First-principles data

## zinc blende AlP [F-43m, no. 216], Ru-on-Al substitution, in the q = +1 charge state
DFT (r2SCAN) results
on-site force constant of Ru (in any direction): 18.0 eV/Å²